r²SCAN gives trigonal Zr3CN2 (P-3m1) a Re ε_r at 633 nm wavelength of -5.3 and an imaginary part of the dielectric function at 633 nm of 2.0.
r²SCAN predicts that Y2Ni4InSn3 (P-4m2) has a Re ε_r at 633 nm wavelength of -2.7 and an imaginary part of the dielectric function at 633 nm of 11.
r²SCAN+rVV10 gives CdI2-type HfTe2 a Re ε_r at 633 nm wavelength of -4.5 and an imaginary part of the dielectric function at 633 nm of 15.
r²SCAN gives Y4NiRh2 (R-3m) a Re ε_r at 633 nm wavelength of -3.6 and an imaginary part of the dielectric function at 633 nm of 14.
r²SCAN+rVV10 gives monoclinic La6CP2S3 (C2/m) a Re ε_r at 633 nm wavelength of 5.3 and an imaginary part of the dielectric function at 633 nm of 2.3.
r²SCAN gives tetragonal Y2ScPd9 (P4/mmm) a Re ε_r at 633 nm wavelength of 20 and an imaginary part of the dielectric function at 633 nm of 16.
r²SCAN gives rhombohedral BaRhInSn (R3m) a Re ε_r at 633 nm wavelength of -3.1 and an imaginary part of the dielectric function at 633 nm of 12.
r²SCAN predicts that orthorhombic HfZrNb2 (Cmm2) has a Re ε_r at 633 nm wavelength of -8.9 and an imaginary part of the dielectric function at 633 nm of 13.
r²SCAN predicts that hexagonal NbN (P-62m) has a Re ε_r at 633 nm wavelength of 14 and an imaginary part of the dielectric function at 633 nm of 13.
r²SCAN predicts that rhombohedral YGa3 (R-3m) has a Re ε_r at 633 nm wavelength of -14 and an imaginary part of the dielectric function at 633 nm of 33.
r²SCAN predicts that tetragonal Rh5PdAl4 (P4/mmm) has a Re ε_r at 633 nm wavelength of -5.8 and an imaginary part of the dielectric function at 633 nm of 19.
r²SCAN gives tetragonal BaSr2CaPt (P4/mmm) a Re ε_r at 633 nm wavelength of -8.1 and an imaginary part of the dielectric function at 633 nm of 7.3.
r²SCAN gives Ni3Zn3Ge (R-3m) a Re ε_r at 633 nm wavelength of -6.9 and an imaginary part of the dielectric function at 633 nm of 12.
r²SCAN+rVV10 gives trigonal PdTe2 (P-3m1) a Re ε_r at 633 nm wavelength of -24 and an imaginary part of the dielectric function at 633 nm of 22.
r²SCAN predicts that tetragonal LaYPd6 (P4/mmm) has a Re ε_r at 633 nm wavelength of 17 and an imaginary part of the dielectric function at 633 nm of 18.
r²SCAN predicts that Pd12CuZn3 (P4/mmm) has a Re ε_r at 633 nm wavelength of -10 and an imaginary part of the dielectric function at 633 nm of 17.
r²SCAN predicts that V3Mo2Fe (P4/mmm) has a Re ε_r at 633 nm wavelength of -1.7 and an imaginary part of the dielectric function at 633 nm of 31.
r²SCAN predicts that LaPd5Si2 (Immm) has a Re ε_r at 633 nm wavelength of -4.5 and an imaginary part of the dielectric function at 633 nm of 19.
r²SCAN predicts that orthorhombic AgAu5In2 (Pbam) has a Re ε_r at 633 nm wavelength of -17 and an imaginary part of the dielectric function at 633 nm of 13.
r²SCAN predicts that trigonal TiNb3V8 (P3m1) has a Re ε_r at 633 nm wavelength of -0.08 and an imaginary part of the dielectric function at 633 nm of 38.
r²SCAN predicts that cubic ZrRuPtZn (F-43m) has a Re ε_r at 633 nm wavelength of 3.6 and an imaginary part of the dielectric function at 633 nm of 15.
r²SCAN gives tetragonal Y3Pt12Sb (P4/mmm) a Re ε_r at 633 nm wavelength of 13 and an imaginary part of the dielectric function at 633 nm of 24.
r²SCAN+rVV10 predicts that orthorhombic Y4GeTe3 (Cmmm) has a Re ε_r at 633 nm wavelength of 5.5 and an imaginary part of the dielectric function at 633 nm of 7.2.
r²SCAN gives L10 CoPd a Re ε_r at 633 nm wavelength of -13 and an imaginary part of the dielectric function at 633 nm of 21.